With DFT-r2SCAN, we obtain for K2SmMoO4(PO4) (Ibca, no. 73) a K/G of 2.40, a longitudinal sound velocity of 4.82 km/s, a S-wave velocity VS of 2.49 km/s, an average sound speed v_avg of 2.79 km/s, a characteristic Debye temperature Θ of 327 K and a κ_min of 0.84 W/m-K. With r²SCAN+U, we obtain for BaEr2NiO5 (Immm, no. 71) a principal component of the electric field gradient at the barium site of -11.5 ×10²¹ V/m², a Ba-site field-gradient asymmetry parameter of 0.69, a modulus of the barium nuclear quadrupole coupling e²Qq/h of 65.4 MHz, a highest pure quadrupole resonance frequency of barium of 35.2 MHz, a principal component of the electric field gradient at the nickel site of -13.6 ×10²¹ V/m² and a Ni-site field-gradient asymmetry parameter of 0.04. Calculations on Zr5Ga4 (P63/mcm, no. 193) with DFT-r2SCAN yield a d ln μ/d ln V of the magnetic moment μ of 3.98 and a bulk modulus of 110 GPa. Calculations on CoRuP4 (P2/m) with DFT-r2SCAN yield a Bader partial charge averaged over Co sites of 0.25 e, a Bader partial charge averaged over Ru sites of 0.17 e and a Bader partial charge averaged over P sites of -0.10 e. With DFT-r2SCAN, we obtain for TaIrSi (Pnma, no. 62) a formation enthalpy of -0.88 eV per atom. With DFT-r2SCAN, we obtain for the Mössbauer hyperfine parameters of 237Np in U2NpO6 (P-3m1, no. 164) a Np isomer shift relative to NpAl2 of -1 mm/s. With DFT-r2SCAN, we obtain for Sr2Pd3AuGa4 (P-4m2) a reflectance at a wavelength of 450 nm of 64 %, a reflectance at a wavelength of 550 nm of 72 %, a reflectance at a wavelength of 633 nm of 73 % and a reflectance at a wavelength of 650 nm of 75 %. Calculations on Ra3V2S8 (R-3m, no. 166) with r²SCAN+rVV10 yield a V 3d orbital occupancy per atom of 3.7, a DOS-weighted average of E − E_VBM over occupied V 3d states of -2.38 eV, a S 3p orbital occupancy per atom of 4.9 and a DOS-weighted average of E − E_VBM over occupied S 3p states of -1.88 eV. With r²SCAN+U, we obtain for MnPaReO6 (P-31c) a Re–O nearest-neighbor distance of 1.97 Å, a Pa–O nearest-neighbor distance of 2.19 Å and a Mn–O nearest-neighbor distance of 2.23 Å. Calculations on C21H19P (P1, no. 1) with r²SCAN+rVV10 shifted to the HSE06 gap yield a long-wavelength refractive index of 1.87, an ε∞ of 3.49, a real refractive index (589 nm) of 1.94, a long-wavelength Δn of 0.209, a Δn(589 nm) of 0.258 and an Abbe number of 16. With r²SCAN+U shifted to the HSE06 gap, we obtain for NaUI6 (C2) a long-wavelength refractive index of 2.13, an ε∞ of 4.55, a real refractive index (589 nm) of 2.22, a long-wavelength Δn of 0.004, a Δn(589 nm) of 0.411 and an optical absorption edge at 1 μm⁻¹ (direct transitions only) of 1.85 eV. With DFT-r2SCAN, we obtain for LaScGe3 (P63/mmc, no. 194) an unscreened free-carrier plasma energy ħω_p of 3.40 eV, a smallest eigenvalue of the unscreened plasma frequency tensor of 3.18 eV, a lowest volume plasmon energy Ep of 15.23 eV, a total solar absorptance of an opaque surface of 48 %, a visible light transmission (VLT) through a 10 nm film of 26 % and a hyperbolic window width of 0.00 eV.